Simulation summary

- VMn2 [C2/m]: r2SCAN+rVV10 (remark: doubtful) volume 13.8 Å³ per atom